Calculated properties

LiNb3O8 (001) surface (P21/c, monoclinic), top layer O, then O, from the bulk band edges | r2SCAN | ionization potential: 8.99 eV
rock salt MgO, interstitial vanadium diffusion, q = +2, unpaired electrons: 3 | r2SCAN (remark: In r2SCAN a form with the displaced host atom further from the guest, or the host further rearranged, lies up to 0.2 eV below the lowest compact form) | migration barrier in all three dimensions: 1.33 eV
ErPO4 (I41/amd), Ca on Er's site, in the growth that favours it most | r2SCAN with HSE06 band edges (remark: further charges may be stable) | defect formation energy with EF halfway between the VBM and CBM: -1.17 eV
YZnAsO (P4/nmm), O on As's site | r2SCAN with HSE06 band edges | (+1/-1) level relative to the valence band maximum: 0.67 eV | (+1/-1) level's depth below the conduction band minimum: 1.13 eV
m-HfO2, pair made of a Sn dopant on a Hf site and a Mg dopant on a Hf site | HSE06 | (0/-2) level relative to the valence band maximum: 1.44 eV | (0/-2) level's depth below the conduction band minimum: 4.25 eV | (-2/-4) level relative to the valence band maximum: 4.79 eV | (-2/-4) level's depth below the conduction band minimum: 0.90 eV
Hf2Pd2AlSb (I-42d, tetragonal), N dopant on a Sb site, in the growth that favours it most | r2SCAN with HSE06 band edges (remark: further charges may be stable) | defect formation energy with EF halfway between the VBM and CBM: 5.71 eV
GeTe1−xSex (x = 0.378) (R3m, rhombohedral), chemically disordered alloy | r2SCAN+rVV10 | ΔEf: -0.09 eV per atom
cubic BaCl2 (111) surface (Fm-3m, cubic), top layer Cl, then Ba | r2SCAN+rVV10 | specific surface energy: 0.29 J m⁻²